Formula	System	Theory	Remark	Result
a-SiCN:H with 39 at.% H (modeled as Si36N22C28H54)	reaction Si-N + H2O → Si-OH + H-N of one molecule with one Si-N bond, local environment of one bond selected as typical: 1.72 Å long, 3 N and 1 C on the attacked Si, 1 H and 2 Si on the outgoing N, whose other bonds lie at 118° and 128° to it	r²SCAN+rVV10	this method missed its lab check on reaction energies; the glass is a bond-switching model	reaction free energy ΔG (T = 25 °C, p = 1 bar for each gas) 0.99 eV; reaction free energy ΔG (T = 400 °C, p = 1 bar for each gas) 1.63 eV; reaction free energy ΔG (T = 900 °C, p = 1 bar for each gas) 2.45 eV
OSG (SiCOH) with one methyl group per Si atom (modeled as Si22C22O33H66)	reaction Si-CH3 + H2O → Si-OH + CH4 of one molecule with one Si-CH3 bond, one typical bond, r = 1.84 Å, θ(Si–C–X) = 109°/112°/112°, nearest neighbors of attacked Si: 3 O and 1 C, of leaving C: 3 H and 1 Si	r²SCAN+rVV10	this method missed its lab check on reaction energies; the glass is a bond-switching model	reaction free energy (25 °C, 1 bar of each gas, by-product in the gas phase) -1.15 eV; reaction free energy (400 °C, 1 bar of each gas, by-product in the gas phase) -1.09 eV; reaction free energy (900 °C, 1 bar of each gas, by-product in the gas phase) -0.99 eV
methyl-terminated OSG (SiCOH) with Me/Si ≈ 0.67 (Si27C18O45H54 cell)	reaction Si-O + HBr → Si-Br + H-O of one molecule with one Si-O bond, scissile bond of 1.63 Å chosen to give a low-energy transition structure, attacked Si center bearing 3 O and 1 C, departing O 2-fold coordinated by Si with a bond angle of 140°	r²SCAN+rVV10	this method missed its lab check on reaction energies; the glass is a bond-switching model	reaction free energy ΔG (T = 25 °C, p = 1 bar for each gas) 0.40 eV; reaction free energy ΔG (T = 400 °C, p = 1 bar for each gas) 0.94 eV; reaction free energy ΔG (T = 900 °C, p = 1 bar for each gas) 1.62 eV
organosilicate glass (SiCOH) with CH3/Si = 1/3 (Si30C10O55H30 model)	reaction Si-CH3 + NH3 → Si-NH2 + CH4 of one molecule with one Si-CH3 bond, one typical bond, r = 1.83 Å, θ(Si–C–X) = 110°/111°/111°, nearest neighbors of attacked Si: 3 O and 1 C, of leaving C: 3 H and 1 Si	r²SCAN+rVV10	this method missed its lab check on reaction energies; the glass is a bond-switching model	reaction free energy (25 °C, 1 bar of each gas, by-product in the gas phase) -0.65 eV; reaction free energy (400 °C, 1 bar of each gas, by-product in the gas phase) -0.64 eV; reaction free energy (900 °C, 1 bar of each gas, by-product in the gas phase) -0.62 eV
amorphous SiO2 (OH/Si = 1/6, modeled as Si36O75H6)	reaction Si-O + H2O → Si-OH + H-O of one molecule with one Si-O bond, representative scissile bond of 1.62 Å, attacked Si center 4-fold coordinated by O, departing O 2-fold by Si with a bond angle of 142°	r²SCAN+rVV10	this method missed its lab check on reaction energies; the glass is a bond-switching model	reaction free energy ΔG (T = 25 °C, p = 1 bar for each gas) 0.61 eV; reaction free energy ΔG (T = 400 °C, p = 1 bar for each gas) 1.24 eV; reaction free energy ΔG (T = 900 °C, p = 1 bar for each gas) 2.03 eV
amorphous Si-O-C network in which 9% of the atoms are C and none are H (model stoichiometry Si42C10O64)	reaction Si-O + HF → Si-F + H-O of one molecule with one Si-O bond, representative scissile bond of 1.63 Å, attacked Si center 4-fold coordinated by O, departing O 2-fold by Si with a bond angle of 134°	r²SCAN+rVV10	this method missed its lab check on reaction energies; the glass is a bond-switching model; the attacked bond doesn't fully break	reaction free energy ΔG (T = 25 °C, p = 1 bar for each gas) 0.66 eV; reaction free energy ΔG (T = 400 °C, p = 1 bar for each gas) 1.23 eV; reaction free energy ΔG (T = 900 °C, p = 1 bar for each gas) 1.97 eV
amorphous SiBCN containing 8 atomic percent hydrogen (modeled as Si28B24N54C8H10)	reaction B-N + NH3 → B-NH2 + H-N of one molecule with one B-N bond, local geometry of one bond chosen for a low-lying saddle point: length 1.46 Å, target B attached to 1 N and 2 C, departing N attached to 1 B and 2 Si at 98° and 130° relative to the bond	r²SCAN+rVV10	this method missed its lab check on reaction energies; the glass is a bond-switching model; this glass's gap and easiest reactions may be those of defects; the attacked bond doesn't fully break	reaction free energy ΔG (T = 25 °C, p = 1 bar for each gas) -0.08 eV; reaction free energy ΔG (T = 400 °C, p = 1 bar for each gas) 0.57 eV; reaction free energy ΔG (T = 900 °C, p = 1 bar for each gas) 1.40 eV
Si-rich a-SiN:H with 13 at.% H (Si52N56H16 model)	reaction Si-Si + HF → Si-F + H-Si of one molecule with one Si-Si bond, representative site, bond length 2.33 Å, first shell of attacked Si: 3 N + 1 Si, first shell of leaving Si: 2 N + 2 Si at 102°, 111°, 134° to the bond	r²SCAN+rVV10	this method missed its lab check on reaction energies; the glass is a bond-switching model	reaction free energy ΔG (T = 25 °C, p = 1 bar for each gas) -0.70 eV; reaction free energy ΔG (T = 400 °C, p = 1 bar for each gas) -0.10 eV; reaction free energy ΔG (T = 900 °C, p = 1 bar for each gas) 0.69 eV
hydrogenated amorphous silicon nitride (SiN:H) with 20% H (modelled as Si44N62H26)	reaction Si-N + HF → Si-F + H-N of one molecule with one Si-N bond, at one 1.76 Å bond picked as typical, with the attacked Si bonded to 4 N, and the leaving N to 1 H and 2 Si at angles of 103° and 121° to the bond	r²SCAN+rVV10	this method missed its lab check on reaction energies; the glass is a bond-switching model; the attacked bond doesn't fully break	reaction free energy ΔG (T = 25 °C, p = 1 bar for each gas) 0.64 eV; reaction free energy ΔG (T = 400 °C, p = 1 bar for each gas) 1.25 eV; reaction free energy ΔG (T = 900 °C, p = 1 bar for each gas) 2.05 eV